First-principles data

Within PET-OMat-S (machine-learned potential), Nb₅Cr₄Fe in P4/mmm, tetragonal is found to have an E_f of 0.04 eV per atom.